Calculated properties

formula, space group, system, method, remark, result
RuPt, #221, -, r2SCAN, -, volume 15 Å³/atom
cobalt metastannate, #148, under uniaxial strain of -2% in the [0001] direction, BEEF-vdW, -, volume 12 Å³/atom
MgRuAl, #38, -, vdW-DF3-opt1, -, theoretical E_g 0.0 eV
TaTi2SiC4, P3m1, -3% biaxial strain in the (10-10) plane, AM05, -, electronic DOS in a window of about ±0.2 eV centered on the Fermi energy 0.273 states/eV per atom
YScZr6Cu4, #25, -, SG4, -, electronic DOS in a window of about ±0.4 eV centered on the Fermi energy 0.930 states/eV per atom
Pd4NiCuSn2, #47, -, r2SCAN, -, volume 15 Å³/atom
LaGdNi4Ga2, #187, -, PBEsol+SOC, -, electronic DOS in a window of about ±0.2 eV centered on the Fermi energy 0.642 states/eV per atom; largest on-site spin moment 6.755 μ_B; maximum absolute local orbital moment 0.033 μ_B
La2Mn2CSi2, #12, -, TM, doubtful: it includes the strain energy of another functional's geometry, enthalpy of formation -0.6 eV per atom
ordered Mg0.5Cd0.5SiAs2, #82, -, PBEsol+D3, -, volume 23 Å³/atom
C4H10N2S4, #14, under 8 GPa pressure, PET-OMAD-S+D3(BJ) (machine-learned potential), -, volume 8 Å³/atom
NaTi2Cl6, P-31m, -, r2SCAN, -, lattice parameter a 6.242 Å; length of lattice vector c 6.283 Å; crystal density 2.596 g/cm^3; average nearest-neighbor distance ⟨d_NN⟩ 2.509 Å
Co4ZnGa3, #123, -, PBEsol, -, elastic modulus C33 281.6 GPa; elastic modulus C44 129.7 GPa; Hill-averaged Poisson ratio 0.289; polycrystalline P-wave velocity 5.929 km s⁻¹; v_t (polycrystal) 3.230 km s⁻¹; Debye temperature from elastic constants 476.7 K